DFT results

crystal & symmetry & system & theory & result \\
\hline
Zr3HfSi2Ge2 & Pm, #6 & at the lattice parameters of HfTi3Si2Ge2 & DFT-r2SCAN & average distance from each atom to its closest neighbor 2.534 Å; ⟨dNN⟩ (Zr site, 7-fold coordination) 2.686 Å \\
Mn-Co-Bi compound MnCoBi3 & Cmmm, #65 & [001]–[010] shear strain: +1.8% & DFT-PBEsol & average distance from each atom to its closest neighbor 2.660 Å; shortest Co nearest-neighbour distance 2.574 Å; d_max from Co to its first coordination shell 2.720 Å \\
Fe-Mn-Pd-Ni compound Fe6Mn3PdNi2 & P4/mmm, #123 & at the lattice parameters of Fe6Pt3PdNi2 & DFT-PBEsol & average distance from each atom to its closest neighbor 2.570 Å; ⟨dNN⟩ (Mn site, 12-fold coordination) 2.630 Å \\
Mn-Ni-Pd-Al compound Mn2NiPdAl4 & Pmmm, #47 & +4.5% biaxial (001) strain at constant perpendicular cell length & DFT-PBEsol & average distance from each atom to its closest neighbor 2.606 Å; shortest Mn nearest-neighbour distance 2.631 Å; d_max from Mn to its first coordination shell 3.346 Å \\